OFR2 gives Sn₂GeSi₅ (space group P3m1) a formation energy per atom of 0.1 eV atom⁻¹.